Calculated properties

At the DFT-PBEsol level, Bi2O3 (#43) (+2% biaxial strain in the (010) plane) shows a calculated minimum direct band gap of 1.872 eV. As measured, unstrained Bi2O3 (β, tetragonal, P-421c) has a band gap of 2.58 eV.
At the DFT-PBEsol level, wurtzite ZnO (P63mc) (-3% biaxial strain in the (0001) plane) shows a ΔE vs. the undeformed cell of 15.96 meV/atom and a direction-averaged in-plane stress σip (positive for tension) of -6.562 GPa.
At the DFT (r2SCAN) level, Ti2W2Co5Ni (P4/mmm) shows a magnetic moment of 0.68 μB per atom.
According to PBE+D3(BJ), HfCl4 (#13) (+1% uniaxial strain along [100]) has a ΔE vs. the undeformed cell of 0.017 meV/atom and a uniaxial stress σ (positive in tension) of 0.117 GPa.